Computed values

reduced-density amorphous InGaZnO$_{4}$ (ρ = 5.24 g cm⁻³), O atom (bonded to 2 In and 1 Ga at 1.84 to 2.09 Å), quenched structure 6, no defects / HSE06 on r2SCAN geometries (remark: such values missed their lab check; a learned potential made the glass) / quadrupole coupling C_Q of ¹⁷O: 2.95 MHz